crystal	space group	system	method	remark	result
K2CdPbO4	No. 10	neutral vacancy on the potassium sublattice (site 1 of 2), 32-atom supercell	AM05	-	net spin magnetisation per cell 0.999 Bohr magnetons; maximum local spin moment 0.123 Bohr magnetons
PtPdNi3	No. 12	neutral platinum-on-nickel antisite defect (next to 5 Ni, 5 Pd and 1 Pt), 30-atom simulation cell, with respect to the elemental phases	r2SCAN+rVV10	doubtful: it includes the strain energy of another functional's geometry	formation energy E_f -0.29 eV
B2 TiRu	No. 221	substitutional yttrium on the ruthenium site, sublattice concentration 1/16	HSE06	-	D(E) averaged from about 0.4 eV below to about 0.4 eV above EF 0.329 states/eV per atom
HfZr3Al2	No. 164	-	PBEsol	-	volume per atom 19.8 Å^3/atom
Ba4CaAg	No. 123	-	WC	-	D(E) averaged from about 0.2 eV below to about 0.2 eV above EF 1.156 states/eV per atom
Ba5As2	No. 15	substitutional strontium on the barium site (4-fold site), 10% Sr substitution	optB88-vdW	-	D(E) averaged from about 0.4 eV below to about 0.4 eV above EF 0.942 states/eV per atom
NaYSSe	No. 160	-	MACE-MPA-0 (machine-learned potential)	-	min. optical phonon freq. at Γ (imag. as negative) 117.1 cm-1
USeO5	No. 11	2D sheet, 2L	HISS	-	calculated band-gap energy 5.29 eV